When Ta substituting for Mg in NiAs-type MgTe (space group P63/mmc) (1 in 36) is calculated with DFT (LDA) (remark: doubtful: the moment doesn't fit the electron count, so bands are partly filled on this k-mesh), the net magnetic moment of the simulation cell (spin only) is 2.5 μ_B and the largest atomic spin magnetic moment is 1.699 μ_B.
When Y substituting for La in La3HfSb5 (space group P63/mcm) (1 in 12) is calculated with DFT-PBEsol, the energy of substitution is 0.49 eV.